HfZrVS6 in P3m1
functional: rev-vdW-DF2
largest local magnetic moment (spin contribution): 1.112 μB

orthorhombic LuVPO in #51
functional: HSEsol
largest local magnetic moment (spin contribution): 2.112 μB

tetragonal NpOSe in #129, +2.4% uniaxial deformation along [100], cell otherwise fixed
functional: PBEsol+SOC
largest local magnetic moment (spin contribution): 2.814 μB
magnitude of the largest atomic orbital magnetic moment: 2.449 μB

InCuFe2S4 in I-42m, on the lattice of InCuFe2Se4
functional: HSE
largest local magnetic moment (spin contribution): 3.521 μB

C10H2CuF12O4 in P-1
functional: DD-r2SCANH
largest local magnetic moment (spin contribution): 0.815 μB

triclinic La₄Ga₃FeO₁₂ in #2
functional: LDA
largest local magnetic moment (spin contribution): 4.064 μB

HfZrMoO6 in Cm
functional: HSE
largest local magnetic moment (spin contribution): 1.797 μB

trigonal Cs₂LiCrH₆ in #164, (10-10)-layered antiferromagnetic order
functional: vdW-DF2
largest local magnetic moment (spin contribution): 2.671 μB

BaV3O8 in P21/m
functional: r²SCAN
largest local magnetic moment (spin contribution): 0.908 μB

monoclinic MnRhCl₆ in #5, spin spiral, turn angle 120°
functional: HSE
largest local magnetic moment (spin contribution): 3.917 μB
energy relative to the ferromagnetically initialized state: 0.235 meV per Mn atom

Au2AlFeO4 in R-3m
functional: HISS
largest local magnetic moment (spin contribution): 4.210 μB

NiAlCl6 in C2/m
functional: r2SCAN+rVV10
largest local magnetic moment (spin contribution): 0.849 μB